| formula | system | functional | remark | result |
|---|---|---|---|---|
| aqueous equilibrium [MoO3(OH)]⁻ + C2H2O4 ⇌ [MoO2(C2O4)(OH)(H2O)]⁻ | ligand, in any protonation state: oxalate | ωB97M-V/SMD//B3LYP-D4 with 12 explicit outer waters plus a DLPNO-CCSD(T) correction found without them | not checked against measurements, and ωB97M-V/SMD's mean absolute error on binding constants is 1.8 log units | log10 of the equilibrium constant at 25 °C 6.1 |
| H elimination from adsorbed cyclo[C(CH2CH3)(SiH3)CHCHCHCH] to adsorbed cyclo[C(CH2CH3)(SiH2)CHCHCHCH] plus adsorbed H on the Si-terminated NiSi2(111) surface | - | RPBE//rev-vdW-DF2 | the reactant is unbound in this method, so this means little | activation barrier from the adsorbed reactant 0.71 eV |
| isolated neutral Si–Ni atom pair | lowest-lying state found, central collision (b = 0), energy in the centre-of-mass frame | scalar-relativistic ωB97M-V | not checked against measurements | distance of closest approach (at 1000 eV) 0.4572 Å; distance of closest approach (at 3000 eV) 0.3039 Å |
| supported Ir_2 cluster on 1L PtSe2 (1T polytype) | most stable three-dimensional or standing geometry | r2SCAN+rVV10 | - | shortest Ir-Ir distance within the cluster 2.29 Å; shortest distance to a surface Se atom 2.36 Å; net Bader charge on the cluster 0.04 e; net Hirshfeld spin moment on the cluster 2.4 μB; adhesion energy against the free cluster frozen in this shape (positive if bound) 3.13 eV |